Computed values

formula  space group  system  measured  functional  remark  low-frequency dielectric constant
KNa$_{2}$VO$_{4}$  I$\bar{4}$2m  P = 2.5 GPa  -  DFT-PBEsol  -  7
two-layer pseudowollastonite (calcium metasilicate)  -  ε_[001] = +2.4%, uniaxial  unstrained CaSiO3 (α, C2/c): static permittivity = 6.82 (ceramic, at microwave frequency)  DFT-r2SCAN  -  9
Ba$_{2}$AlVO$_{6}$  Fm$\bar{3}$m  -  -  N12  -  67
Zn3MoO6  R3  +2% biaxial strain in the (0001) plane, other dimensions held  -  DFT-r2SCAN  -  24
LiO  P-6m2  -  -  DFT-r2SCAN  -  9
LuSc3S4F4  I4mm  +2.25% biaxial strain in the (110) plane, other dimensions held  -  DFT-r2SCAN  doubtful  28
3R-copper gallium oxide  -  uniaxial [0001] strain of +1.6%, laterally clamped  -  DFT (LDA)  -  11
KCaYF6  P-6  -  -  DFT-r2SCAN  -  9
Sr$_{2}$CaS$_{3}$  P$\bar{3}$m1  -  -  DFT-PBEsol  -  12
ZnHfS$_{2}$O  Cc  -  -  DFT-r2SCAN  -  30
K2NiF4-type Rb2ZnF4  I4/mmm  -  -  DFT-PBEsol  -  8
ZrGeO4  I41/a  -  -  DFT-r2SCAN  -  17
gallium nitride (GaN)  R3m  (0001) in-plane biaxial strain of +0.8%  unstrained GaN (hexagonal, P63mc): static permittivity = 9 (298 K)  DFT-PBEsol  -  11
ordered CsLaS$_{0.5}$Se$_{1.5}$  P3m1  (0001) biaxial strain, ε$_{∥}$ = +1.5%, ε$_{⊥}$ = 0  -  DFT-r2SCAN  -  13
calcium oxide (CaO)  P6$_{3}$/mmc  (0001) in-plane biaxial strain of +0.75%  unstrained CaO (Fm-3m): static permittivity = 11.8 (283 K, at 2 MHz)  r2SCAN+D4  -  13
ordered Cs$_{0.5}$K$_{1.5}$AuSb  Pm  in the CsK$_{3}$Au$_{2}$As$_{2}$ lattice  -  DFT-PBEsol  doubtful  12
InSiO$_{3}$  P$\bar{3}$1m  -  -  DFT-r2SCAN  -  8
ordered Ba$_{0.5}$Sr$_{2.5}$OS$_{2}$  Cm  -  -  DFT-PBEsol  -  18
K$_{3}$HCl$_{2}$  P$\bar{3}$m1  -  -  DFT-r2SCAN  -  6
AgCuGa$_{2}$O$_{4}$  P$\bar{6}$m2  -  -  PBEsol+U  -  10
SrNiSeO$_{6}$  P312  P = 4 GPa  -  DFT-PBEsol  doubtful  11
FrGaO2  I-42d  -1.2% biaxial strain in the (001) plane  -  r2SCAN+D3(BJ)-ATM  -  13
ordered Zn$_{1.5}$Cd$_{0.5}$OS  C2  -  -  DFT-r2SCAN  -  10
Mg2Zn2S3Te  Amm2  -2.4% uniaxial strain along [010]  -  DFT-r2SCAN  -  8